Calculations on MoSi2C3 (P3m1) with r2SCAN meta-GGA yield a lattice parameter a of 3.102 Å and a c of 16.02 Å.